* ordered NbS₀.₅Se₁.₅ (P6̄m2, hexagonal), Ta substituting for Nb (Ta_Nb) (site 1 of 3), 1/12 substitution: r²SCAN+D3(BJ) a-axis lattice constant 3.423 Å, c-axis length 25.49 Å, mean dopant-site bond length (CN = 6) 2.483 Å, change in average atomic volume -0.016 %
* MoCoNi₂Si₅ (Imm2, orthorhombic): PET-OMat-S (machine-learned potential) V/N 13.6 Å^3/atom
* Cd3O2Cl2 (P21/c): EV93 calculated band gap 1.76 eV
* KN₃ (potassium azide) (R3̄m, rhombohedral), (112̄0) face, 4.1-Å-thick slab: optB88-vdW IP 5.12 eV
* TiSi₃TaC₅ (P3m1, trigonal), neutral interstitial Li (Liᵢ), relative to the pure elements, supercell of 40 atoms: r²SCAN+SOC formation energy E_f 0.61 eV
* cadmium germanium diphosphide chalcopyrite, Cl substituting for P (Cl_P), 1/16 substitution: r2SCAN meta-GGA ΔE_sub 0.25 eV
* ordered Cd₀.₅Hg₀.₅As₂ (F222, orthorhombic): DFT (PBEsol) V/N 25.0 Å^3/atom
* Ti₃Zn₂Ga (C2/m, monoclinic), Si substituting for Ga (Si_Ga), 1/6 substitution: PET-OMat-S (machine-learned potential) ΔE_sub -0.33 eV
* (101̄0) Mg₆Y₂Zr surface (P6/mmm, hexagonal), 7.7-Å-thick slab: r2SCAN meta-GGA work function φ 3.78 eV
* Mn₂ZnC (R3̄m, rhombohedral): PET-OMat-S (machine-learned potential) bulk modulus K 151 GPa
* La2ZnSi (P21/m), (010) surface, 4.1 Å film: vdW-DF3-opt1 N(E) within ~0.2 eV of EF 1.016 states/eV per atom
* CoPt2O6, (10-10) film, about 13 Å thick (on the ordered crystal's own axes), with Se for the outermost O: r2SCAN meta-GGA magnetization M 0.41 μ_B/atom
* (110) TiAu₃Zn₂ surface (P4/mmm, tetragonal), 10.8-Å-thick slab: HSE06 hybrid DFT (remark: doubtful: it includes the strain energy of another functional's geometry) surface energy γ 1.10 J/m²
* Rb₂SrSe₂O₈ (R3̄m, rhombohedral): DFT (PBEsol) (remark: doubtful) directionally averaged hole effective mass (harmonic mean) 4.198 m₀
* ZrTaNi₄Si₄ (Cmmm, orthorhombic): SG4 V/N 13.0 Å^3/atom
* Ti₆ZnBi (Pm3̄, cubic), neutral antisite Bi on the Zn sublattice (Bi_Zn), relative to the pure elements, supercell of 32 atoms: PET-OMat-S (machine-learned potential) formation energy E_f -0.02 eV